PET-OMAD-S (machine-learned potential) run on Ag4 Ca5 Pd1 [P4/mmm] finished: C44 = 24.82 GPa, ν_VRH = 0.297, longitudinal sound velocity vl (polycrystalline) = 3.710 km s⁻¹, isotropic aggregate VS = 1.995 km s⁻¹, Debye temperature from elastic wave velocities = 231.7 K
PET-OMat-S (machine-learned potential) run on Pb1 Pt2 Y1 [P6₃/mmc] finished: C44 = 35.83 GPa, ν_VRH = 0.380, longitudinal sound velocity vl (polycrystalline) = 3.311 km s⁻¹, isotropic aggregate VS = 1.455 km s⁻¹, Debye temperature from elastic wave velocities = 175.8 K
SOGGA run on Au1 C1 Ni3 [Pm-3m], on the lattice of Ni3AuO finished: C44 = 47.79 GPa, maximum site-projected spin moment = 0.180 μ_B, ν_VRH = 0.366, longitudinal sound velocity vl (polycrystalline) = 5.151 km s⁻¹, isotropic aggregate VS = 2.364 km s⁻¹, Debye temperature from elastic wave velocities = 357.0 K
SevenNet-l3i5 (machine-learned potential) run on Ag1 Ga4 Ni1 [P4/mmm] (remark: doubtful: it relaxed to a cell whose proportions differ from the given one's by over 8%) finished: C44 = 16.34 GPa, ν_VRH = 0.394, longitudinal sound velocity vl (polycrystalline) = 3.645 km s⁻¹, isotropic aggregate VS = 1.527 km s⁻¹, Debye temperature from elastic wave velocities = 197.4 K
DFT-PBEsol run on Cd3 Hg2 Te6 Zn1 [P3m1] finished: C44 = 12.45 GPa, ν_VRH = 0.346, longitudinal sound velocity vl (polycrystalline) = 3.079 km s⁻¹, isotropic aggregate VS = 1.494 km s⁻¹, Debye temperature from elastic wave velocities = 155.8 K
PET-OMat-S (machine-learned potential) run on In1 Mg4 Pd1 Pt2 [R-3m] finished: C44 = 24.77 GPa, ν_VRH = 0.366, longitudinal sound velocity vl (polycrystalline) = 3.830 km s⁻¹, isotropic aggregate VS = 1.763 km s⁻¹, Debye temperature from elastic wave velocities = 228.6 K
MACE-MPA-0 (machine-learned potential) run on titanium dioxide [P4₂/mnm], on the lattice of SnO2 finished: C44 = 66.51 GPa, ν_VRH = 0.200, longitudinal sound velocity vl (polycrystalline) = 6.955 km s⁻¹, isotropic aggregate VS = 4.259 km s⁻¹, Debye temperature from elastic wave velocities = 602.6 K [observed: unstrained TiO2 (rutile, P42/mnm): C44 = 124.43 GPa (single crystal, 298 K), Poisson's ratio = 0.277 (single crystal, 298 K, Hill average from single-crystal constants, ultrasonic pulse), longitudinal speed of sound = 9.26 km/s (polycrystal, Hill average from single-crystal data), transverse speed of sound = 5.138 km/s (single crystal, 298 K, Hill average from single-crystal constants, ultrasonic pulse), Debye temperature = 760 K]
MACE-MPA-0 (machine-learned potential) run on Bi2 O1 Se1 Sr5 [P4/mmm] finished: C44 = 20.02 GPa, ν_VRH = 0.232, longitudinal sound velocity vl (polycrystalline) = 3.607 km s⁻¹, isotropic aggregate VS = 2.131 km s⁻¹, Debye temperature from elastic wave velocities = 220.5 K
PET-OMat-S (machine-learned potential) run on Co1 Cu6 Ni1 [P4/mmm] finished: C44 = 88.77 GPa, ν_VRH = 0.341, longitudinal sound velocity vl (polycrystalline) = 5.025 km s⁻¹, isotropic aggregate VS = 2.468 km s⁻¹, Debye temperature from elastic wave velocities = 364.9 K
PET-MAD-S 1.6 (machine-learned potential) run on B6 Mg1 V2 [P6/mmm] finished: C44 = 166.3 GPa, ν_VRH = 0.102, longitudinal sound velocity vl (polycrystalline) = 10.07 km s⁻¹, isotropic aggregate VS = 6.700 km s⁻¹, Debye temperature from elastic wave velocities = 1083 K
PET-OMat-S (machine-learned potential) run on Cs1 Se2 Sm1 [R-3m] finished: C44 = 19.68 GPa, ν_VRH = 0.248, longitudinal sound velocity vl (polycrystalline) = 3.352 km s⁻¹, isotropic aggregate VS = 1.941 km s⁻¹, Debye temperature from elastic wave velocities = 197.1 K
DFT-PBEsol run on Cu3Au-type Pt₃Ge finished: C44 = 65.25 GPa, ν_VRH = 0.392, longitudinal sound velocity vl (polycrystalline) = 4.160 km s⁻¹, isotropic aggregate VS = 1.756 km s⁻¹, Debye temperature from elastic wave velocities = 239.7 K
SevenNet-0 (machine-learned potential) run on Bi1 Cu2 Mg2 Sb1 [P-4m2] finished: C44 = 22.41 GPa, ν_VRH = 0.362, longitudinal sound velocity vl (polycrystalline) = 3.727 km s⁻¹, isotropic aggregate VS = 1.735 km s⁻¹, Debye temperature from elastic wave velocities = 209.9 K
MACE-MPA-0 (machine-learned potential) run on C5 Nb2 Ta2 V1 [R3m] finished: C44 = 223.4 GPa, ν_VRH = 0.256, longitudinal sound velocity vl (polycrystalline) = 7.675 km s⁻¹, isotropic aggregate VS = 4.395 km s⁻¹, Debye temperature from elastic wave velocities = 655.5 K
DFT-r2SCAN run on Pd3 Si1 [Pm-3m], on the lattice of Ni3Si finished: C44 = 323.3 GPa, ν_VRH = 0.366, longitudinal sound velocity vl (polycrystalline) = 8.830 km s⁻¹, isotropic aggregate VS = 4.065 km s⁻¹, Debye temperature from elastic wave velocities = 624.8 K
EAM (force field) run on Mo1 Ta5 W4 [P4/mmm] finished: C44 = 115.3 GPa, ν_VRH = 0.316, longitudinal sound velocity vl (polycrystalline) = 4.639 km s⁻¹, isotropic aggregate VS = 2.407 km s⁻¹, Debye temperature from elastic wave velocities = 313.4 K
PET-OMat-S (machine-learned potential) run on NbW6Al [R-3m] finished: C44 = 79.94 GPa, ν_VRH = 0.336, longitudinal sound velocity vl (polycrystalline) = 4.901 km s⁻¹, isotropic aggregate VS = 2.433 km s⁻¹, Debye temperature from elastic wave velocities = 321.0 K
EAM (force field) run on Ag3 Al2 Ta1 [P6₃/mmc] (remark: doubtful: it relaxed to a cell whose proportions differ from the given one's by over 8%) finished: C44 = 9.45 GPa, ν_VRH = 0.389, longitudinal sound velocity vl (polycrystalline) = 3.729 km s⁻¹, isotropic aggregate VS = 1.592 km s⁻¹, Debye temperature from elastic wave velocities = 204.5 K
MACE-MPA-0 (machine-learned potential) run on Fe4 Pd3 [I4/mmm] finished: C44 = 89.57 GPa, ν_VRH = 0.327, longitudinal sound velocity vl (polycrystalline) = 5.068 km s⁻¹, isotropic aggregate VS = 2.571 km s⁻¹, Debye temperature from elastic wave velocities = 358.0 K
MACE-MPA-0+D3(BJ) (machine-learned potential) run on strontium orthosilicate [I4/mmm] finished: C44 = 78.58 GPa, ν_VRH = 0.242, longitudinal sound velocity vl (polycrystalline) = 6.963 km s⁻¹, isotropic aggregate VS = 4.064 km s⁻¹, Debye temperature from elastic wave velocities = 585.0 K
PET-OMat-S (machine-learned potential) run on Co4 Mn3 Pd1 [P-4m2] finished: C44 = 98.85 GPa, ν_VRH = 0.277, longitudinal sound velocity vl (polycrystalline) = 5.378 km s⁻¹, isotropic aggregate VS = 2.985 km s⁻¹, Debye temperature from elastic wave velocities = 433.5 K
SevenNet-0 (machine-learned potential) run on Co1 Ru1 Sc4 [P4/mmm] finished: C44 = 13.09 GPa, ν_VRH = 0.406, longitudinal sound velocity vl (polycrystalline) = 4.243 km s⁻¹, isotropic aggregate VS = 1.690 km s⁻¹, Debye temperature from elastic wave velocities = 211.1 K
Stillinger-Weber (force field) run on Cd1 Hg4 Se2 Te3 [R3m] finished: C44 = 15.49 GPa, ν_VRH = 0.333, longitudinal sound velocity vl (polycrystalline) = 2.990 km s⁻¹, isotropic aggregate VS = 1.497 km s⁻¹, Debye temperature from elastic wave velocities = 158.6 K
MACE-MPA-0 (machine-learned potential) run on Hg1 Mg3 S1 Te3 [R3m] finished: C44 = 12.10 GPa, ν_VRH = 0.334, longitudinal sound velocity vl (polycrystalline) = 3.561 km s⁻¹, isotropic aggregate VS = 1.778 km s⁻¹, Debye temperature from elastic wave velocities = 186.4 K
PET-MAD-S 1.6 (machine-learned potential) run on Hg1 S1 Sn1 Te1 [P4/mmm] finished: C44 = 18.05 GPa, ν_VRH = 0.312, longitudinal sound velocity vl (polycrystalline) = 3.288 km s⁻¹, isotropic aggregate VS = 1.717 km s⁻¹, Debye temperature from elastic wave velocities = 190.6 K
PET-OMAD-S (machine-learned potential) run on TaNb6VC4 [P3m1] finished: C44 = 33.07 GPa, ν_VRH = 0.356, longitudinal sound velocity vl (polycrystalline) = 5.674 km s⁻¹, isotropic aggregate VS = 2.684 km s⁻¹, Debye temperature from elastic wave velocities = 378.5 K
PET-OMat-S (machine-learned potential) run on Br2 Fe2 O4 Sr3 [I4/mmm] finished: C44 = 11.65 GPa, ν_VRH = 0.242, longitudinal sound velocity vl (polycrystalline) = 3.836 km s⁻¹, isotropic aggregate VS = 2.239 km s⁻¹, Debye temperature from elastic wave velocities = 275.5 K
SevenNet-l3i5 (machine-learned potential) run on CdPbP2 [P-4m2] finished: C44 = 25.20 GPa, ν_VRH = 0.318, longitudinal sound velocity vl (polycrystalline) = 3.708 km s⁻¹, isotropic aggregate VS = 1.916 km s⁻¹, Debye temperature from elastic wave velocities = 209.2 K
MACE-MPA-0 (machine-learned potential) run on Cr5Te4 [I4/m] finished: C44 = 32.10 GPa, ν_VRH = 0.250, longitudinal sound velocity vl (polycrystalline) = 3.470 km s⁻¹, isotropic aggregate VS = 2.003 km s⁻¹, Debye temperature from elastic wave velocities = 242.1 K
DFT-PBEsol run on SnGe2SeTe2 [I4/mmm] finished: C44 = 15.46 GPa, ν_VRH = 0.244, longitudinal sound velocity vl (polycrystalline) = 3.977 km s⁻¹, isotropic aggregate VS = 2.313 km s⁻¹, Debye temperature from elastic wave velocities = 258.1 K
PET-OMAD-S (machine-learned potential) run on La4 Sn3 [R-3], on the lattice of La4Zn3 finished: C44 = 15.85 GPa, ν_VRH = 0.377, longitudinal sound velocity vl (polycrystalline) = 3.975 km s⁻¹, isotropic aggregate VS = 1.767 km s⁻¹, Debye temperature from elastic wave velocities = 201.9 K
PET-OMat-S (machine-learned potential) run on Ir2 Mn1 Pd1 Sn2 Ti2 [P-4m2] finished: C44 = 77.55 GPa, ν_VRH = 0.339, longitudinal sound velocity vl (polycrystalline) = 4.664 km s⁻¹, isotropic aggregate VS = 2.303 km s⁻¹, Debye temperature from elastic wave velocities = 306.5 K